First-principles data

DFT-LDA run on Ru₂O₅(100) slab [C2/m], 7.7 Å thin film finished: density of states within about 0.2 eV of the Fermi level = 0.593 states/eV per atom